Simulation summary

CrNbCN (R3m), neutral N-on-C antisite, 28-atom cell by DFT (r2SCAN) -> density of states within about 0.4 eV of the Fermi level 0.241 states/eV per atom, spin polarisation near the Fermi level -39.08 %, net spin moment of the cell 13.26 μB, largest spin moment on one atom 2.307 μB
Mg₂Pd₃Sn₂ (No. 160), neutral vacant Sn site (11-fold site), 28 atoms/cell by DFT (LDA) -> density of states within about 0.4 eV of the Fermi level 0.339 states/eV per atom
pyrite-type RhO₂ by WC -> density of states within about 0.4 eV of the Fermi level 0.656 states/eV per atom
Hf₂Ti₄BiSb (No. 2) by DFT (r2SCAN) -> density of states within about 0.4 eV of the Fermi level 0.745 states/eV per atom, energy of mixing from HfTi2Sb and HfTi2Bi in the Cmcm structure 3.526 meV/atom
NbMo₃S₄Se₄ (No. 25), I at the S position (next to 3 Mo), substituted fraction x = 1/16 by r²SCAN+D3(BJ)-ATM -> density of states within about 0.4 eV of the Fermi level 0.254 states/eV per atom
Cu3AsSe4 (I-42m), Nb substituting for Cu (site 2 of 2), 1 in 15 by DFT (r2SCAN) -> density of states within about 0.4 eV of the Fermi level 0.366 states/eV per atom
Sr₂Mg₅Si₃ (No. 99), neutral vacant Si site (site 2 of 3), 30 atoms/cell by r²SCAN+D3(BJ)-ATM -> density of states within about 0.4 eV of the Fermi level 0.245 states/eV per atom
Y₅Zn₂Bi (No. 140), neutral vacant Y site (12-fold site), 32 atoms/cell by hybrid DFT (HSE06) -> density of states within about 0.4 eV of the Fermi level 0.581 states/eV per atom